Formula & Symmetry & System & Functional & Remark & Result \\
\hline
ZnO (zinc oxide) & - & Ag–N complex (AgZn–NO), charge 0, spin 1, about C1 symmetry, nucleus: Zn with 3 O at 1.95 Å and 1 N at 2.08 Å, 2.08 Å from the atom with the most spin & DD-PBE0 on HSE06 geometries & the ground state is unsure & quadrupole coupling eQVzz/h of ⁶⁷Zn 25.3 MHz; net spin on the atom (in its Voronoi cell) 0.055 electrons \\
wurtzite GaN & P63mc & B on Ga's site next to Zn on Ga's site, charge 0, spin 1/2, about C1 symmetry, nucleus: Zn with 4 N at 2.01 to 2.14 Å, part of the defect, 3.83 Å from the atom with the most spin & PBEsol on HSE06 geometries & - & quadrupole coupling eQVzz/h of ⁶⁷Zn 11.5 MHz; net spin on the atom (in its Voronoi cell) 0.004 electrons \\
InGaZnO$_{4}$ (IGZO) & P2/m & Au replacing Ga (AuGa), Ga and Zn ordered in rows, charge -1, spin 1/2, about Cs symmetry, nucleus: Zn with 5 O at 1.99 to 2.12 Å, 3.13 Å from the atom with the most spin, mean of 2 alike & PBEsol on HSE06 geometries & - & quadrupole coupling eQVzz/h of ⁶⁷Zn -11.8 MHz; net spin on the atom (in its Voronoi cell) 0.000 electrons \\
AlN (aluminum nitride) & - & Ca–Zn complex (CaAl–ZnAl), charge +1, spin 3/2, about Cs symmetry, nucleus: Zn with 4 N at 1.97 to 2.07 Å, part of the defect, 3.96 Å from the atom with the most spin & HSE06 hybrid DFT & a state with opposed spins is lower; the ground state is unsure & quadrupole coupling eQVzz/h of ⁶⁷Zn 31.7 MHz; field-gradient asymmetry η 0.24; net spin on the atom (in its Voronoi cell) 0.036 electrons; net s spin on the atom (in its PAW sphere) -0.009 electrons; net p spin on the atom (in its PAW sphere) 0.012 electrons; net d spin on the atom (in its PAW sphere) 0.038 electrons \\